Calculated properties

At the CCSD(T) on pairs of molecules (with Hartree-Fock, MP2 and D4 for the rest) level, C4N6 (Cmce) shows a crystal lattice energy calculated with CCSD(T) of 88.1 kJ mol⁻¹.